added nitrogen atom in amorphous Ti37Al27C36, ensemble average over cells / DFT (r2SCAN) (remark: not checked against measurements; a learned potential made the glass) / zero-point correction to the activation energy of permeation (from N2 gas) 0.00 eV
added fluorine atom in amorphous TiN, ensemble average over cells / DFT (r2SCAN) (remark: not checked against measurements; a cell of the glass isn't fully settled; a learned potential made the glass) / zero-point correction to the activation energy of permeation (from F2 gas) 0.03 eV
added hydrogen atom in amorphous MoN, ensemble average over cells / DFT (r2SCAN) (remark: not checked against measurements; an unconverged hop may be higher; a learned potential made the glass) / zero-point correction to the activation energy of permeation (from H2 gas) 0.04 eV / zero-point correction to the activation energy of diffusion -0.09 eV
added nitrogen atom in amorphous W2N, ensemble average over cells / DFT (r2SCAN) (remark: not checked against measurements; the glass itself settled at a saddle, which makes this unsure; leaves out a cell with no converged saddle; exchange with the host's own atoms wasn't searched, and may be easier; a learned potential made the glass) / zero-point correction to the activation energy of permeation (from N2 gas) 0.00 eV
added hydrogen atom in amorphous Ti35Al15N50, ensemble average over cells / DFT (r2SCAN) (remark: not checked against measurements; one hop may have a higher saddle; a learned potential made the glass) / zero-point correction to the activation energy of permeation (from H2 gas) 0.04 eV / zero-point correction to the activation energy of diffusion -0.05 eV